Calculated properties

- GaAl2P2As (Imm2), (010) surface, 9.8 Å film: r²SCAN+D3(BJ) electron affinity (EA) 4.5 eV
- AlLiO2 (001) surface (P41212), 9.4 Å film: GGA-PBE electron affinity (EA) 2.6 eV
- HfO2 (100) surface (P42/nmc), 7.1 Å film: GGA-PBEsol electron affinity (EA) 2.1 eV; vs experiment: HfO2 (phase not stated): electron affinity = 2.7 eV
- Ga3SbAs2 (11-20) surface (P3m1), 6.3 Å film: GGA-PBE electron affinity (EA) 4.6 eV
- NaTaO3 (Cmcm), (100) surface, 3.6 Å film: MS2 electron affinity (EA) 3.5 eV
- MgCd2SeTe2 (P3m1), (11-20) surface, 4.5 Å film: GGA-PBE electron affinity (EA) 3.4 eV
- BAlAsBi (11-20) surface (R3m), 5.9 Å film: PBE+D4 electron affinity (EA) 4.3 eV
- Cd2SeTe (11-20) surface (R3m), 6.7 Å film: GGA-PBEsol electron affinity (EA) 4.0 eV
- Bi2O2Te (101) surface (I4/mmm), 7.7 Å film: GGA-PBE electron affinity (EA) 3.3 eV
- Zn4ScNaN4 (100) surface (P2/m), 11.5 Å film: GGA-PBE electron affinity (EA) 2.2 eV
- Pt4S3Se4Te (Pm), sheet, 1 layer: PBE+D3(BJ) (remark: doubtful) electron affinity (EA) 4.4 eV
- tetradymite Bi2Te2S, sheet, 1 layer: LDA electron affinity (EA) 4.6 eV
- Zr2HfS6 (0001) surface (P-3m1), 8.7 Å film: r²SCAN electron affinity (EA) 4.7 eV
- β-NaFeO2-type MgSiN2 (100) surface, 10.6 Å film: GGA-PBE electron affinity (EA) 2.6 eV
- CuInTe2 (I-42d), (110) surface, 8.9 Å film: PBEsol+D3 electron affinity (EA) 3.8 eV
- Ga3In3S2Se4 (Cm), sheet, 1 layer: HSE06@PBE electron affinity (EA) 3.9 eV
- 4H-SiC (10-10) surface, 5.3 Å film, hydrogen-capped: LDA electron affinity (EA) 1.9 eV
- Cd2SSe (P4/mmm), (110) surface, 11.1 Å film: r²SCAN+rVV10 electron affinity (EA) 4.9 eV
- CuPt-ordered Ga2PAs (R3m), (11-20) surface, 4.0 Å film: GGA-PBE electron affinity (EA) 3.7 eV
- CdSiO3 (100) surface (C2/m), 13.5 Å film: LDA electron affinity (EA) 5.4 eV
- BiSb3SeTe5 (Cm), sheet, 3 layers: r²SCAN+rVV10 (remark: doubtful) electron affinity (EA) 4.3 eV
- CaFCl (P63/mmc), (11-20) surface, 9.8 Å film: GGA-PBE electron affinity (EA) 1.6 eV
- NaCl-type MgSe (001) surface, 13.6 Å film: revPBE electron affinity (EA) 3.4 eV
- tetragonal scheelite BiVO4 (I41/a), (001) surface, 8.7 Å film: GGA-PBEsol electron affinity (EA) 5.3 eV